Simulation summary

- Hf$_2$STe$_3$ [Pm], P$_{\mathrm{Te}}$ defect (site 2 of 3), sublattice concentration 1/12: BEEF-vdW density of states within about 0.4 eV of the Fermi level 0.218 states/eV per atom
- Ba$_3$SbO$_6$ [R$\bar{3}$], O$_{\mathrm{i}}^{0}$ defect, 30-site supercell: WC density of states within about 0.4 eV of the Fermi level 0.543 states/eV per atom
- ZrCu2Ga [P63/mmc], (10-10) surface, 3.6 Å film: HSE density of states within about 0.2 eV of the Fermi level 0.685 states/eV per atom
- LiZn$_2$GaSe$_4$ [I$\bar{4}$2m]: GGA-PBEsol formation energy -0.8 eV/atom
- TiCoNi$_4$Al$_4$ [Cm], (010) surface plane, 8.1 Å thick film: r²SCAN work function 4.7 eV
- TaNi$_6$Zn [P$\bar{6}$m2], Zn$_{\mathrm{Ni}}^{0}$ defect (site 1 of 2), supercell size: 24 atoms, reference: pure elements: PET-OMat-S (machine-learned potential) formation energy 0.2 eV
- Zr$_2$InC [R$\bar{3}$m], Zr$_{\mathrm{In}}^{0}$ defect, supercell size: 52 atoms, reference: pure elements: HSE (remark: doubtful: it includes the strain energy of another functional's geometry) formation energy 1.9 eV
- RbICl [P-1], K replacing Rb, 1 in 10: DD-r²SCANH calculated widest gap near the Fermi level 4.319 eV, calculated gap between filled and empty levels 4.319 eV
- Hf3Zr2C3N2 [P1], neutral Hf-on-Zr antisite (site 1 of 2), 30-atom cell: r²SCAN density of states within about 0.4 eV of the Fermi level 0.208 states/eV per atom
- Ru$_{12}$Al$_2$Ga [I4/m]: r²SCAN density 10.80 g/cm³, mean distance to the nearest neighbour 2.646 Å, lattice constant a 6.022 Å, lattice constant c 11.33 Å, mean distance from Ga to its 12 nearest neighbours 2.702 Å, mean distance from Al to its 12 nearest neighbours 2.691 Å
- ScPtPdIn [F$\bar{4}$3m], (110) surface plane, 4.6 Å thick film: GGA-PBEsol work function 3.9 eV
- Cs$_2$CaCd$_2$O$_4$ [C2/m]: HSE lattice constant a 13.71 Å, lattice constant b 3.773 Å, lattice constant c 9.592 Å
- Mg$_3$Pt$_{12}$Au [P4/mmm], Zn$_{\mathrm{Mg}}$ defect (site 1 of 2), sublattice concentration 1/6: MACE-MPA-0 (machine-learned potential) substitution energy 1.1 eV
- MgCd$_5$Hg$_2$Te$_8$ [Pm], Vac$_{\mathrm{Te}}^{0}$ defect (site 1 of 8), 32-site supercell: r²SCAN+SOC density of states within about 0.4 eV of the Fermi level 0.156 states/eV per atom
- GaAs, Te$_{\mathrm{Ga}}$ defect, sublattice concentration 1/27: HSE (remark: doubtful: it includes the strain energy of another functional's geometry) substitution energy 4.0 eV
- ScI3, Ti substituting for Sc in a sheet, 1 in 8: GGA-PBEsol net spin moment of the cell 1 μB, largest spin moment on one atom 0.880 μB